Simulation summary

We ran r2SCAN meta-GGA on a periodically ordered alloy containing 1 Sb_N per 8 N lattice sites in AlN (space group P6$_{3}$mc) (hexagonal wurtzite, P3m1-symmetric Al$_{8}$N$_{7}$Sb cell with no net charge, stretched along [0001], free of lateral and shear stress) (remark: not checked against measurements; earlier instabilities weren't tested; the crystal gives way abruptly) and found that its ideal tensile strength σ$_{ideal}$ at the first Cauchy stress maximum is 22.2 GPa and its engineering strain corresponding to the ideal tensile strength is 10 %.
When a periodically ordered alloy containing 1 Al_Ga per 4 Ga lattice sites in GaAs (space group F-43m) (Ga$_{3}$AlAs$_{4}$ (P-43m), uncharged cell, stretched in the [111] direction with all other strains free to relax) is calculated with DFT (PBEsol) (remark: not checked against measurements; earlier instabilities weren't tested), the ideal tensile strength σ$_{ideal}$ at the first Cauchy stress maximum is 13.0 GPa, the engineering strain corresponding to the ideal tensile strength is 16 % and the relative change in theoretical tensile strength σ$_{th}$ vs. the pure host is 1.4 %.
We ran r2SCAN meta-GGA on a periodically ordered alloy containing 1 Fe_Ga per 8 Ga lattice sites in GaN (space group P6$_{3}$mc) (hexagonal wurtzite, P3m1-symmetric Ga$_{7}$FeN$_{8}$ cell with no net charge, stretched along [0001], free of lateral and shear stress) (remark: not checked against measurements; earlier instabilities weren't tested) and found that its ideal tensile strength σ$_{ideal}$ at the first Cauchy stress maximum is 34.1 GPa, its engineering strain corresponding to the ideal tensile strength is 13.9 % and its relative change in theoretical tensile strength σ$_{th}$ vs. the pure host is -1.3 %.
When cubic W (space group Im-3m) (relaxed [100] tensile loading at a fixed hydrostatic pressure of 4 GPa, with the pressurized crystal as the stress and strain reference) is calculated with r2SCAN meta-GGA (remark: not checked against measurements), the ideal tensile strength σ$_{ideal}$ at the first Cauchy stress maximum is 33.6 GPa and the engineering strain corresponding to the ideal tensile strength is 15 %.
When cubic Ge (space group Fd-3m) (tensile loading in the [111] direction, uniaxial stress state) is calculated with RPBE (remark: the same calculation in r2SCAN missed its lab check), the ideal tensile strength σ$_{ideal}$ at the first Cauchy stress maximum is 10.9 GPa.
We ran r2SCAN meta-GGA on the Σ7 (321)[-111] symmetric tilt grain boundary in fcc Al (52-site bicrystal supercell, smallest width 4.9 Å, 14 Å between boundaries, stretched along the boundary normal at 0 K with lateral dimensions fixed, 450 eV energy cutoff) (remark: not checked against measurements; usually a few % past an instability) and found that its highest normal stress reached in ideal tensile deformation is 9.4 GPa.
We ran HSE06 on r2SCAN geometries on a periodically ordered alloy containing 1 Zn_Si per 16 Si lattice sites in Si (space group Fd-3m) (Si$_{15}$Zn (F-43m), uncharged cell, stretched in the [111] direction with all other strains free to relax) (remark: not checked against measurements; a rough estimate, from a coarse k-mesh; earlier instabilities weren't tested) and found that its ideal tensile strength estimated at the r2SCAN peak strain is 19.8 GPa.
We ran r2SCAN meta-GGA on cubic Ta (space group Im-3m) (relaxed [100] tensile loading at a fixed hydrostatic pressure of 4 GPa, with the pressurized crystal as the stress and strain reference) (remark: not checked against measurements) and found that its ideal tensile strength σ$_{ideal}$ at the first Cauchy stress maximum is 14.8 GPa and its engineering strain corresponding to the ideal tensile strength is 16.5 %.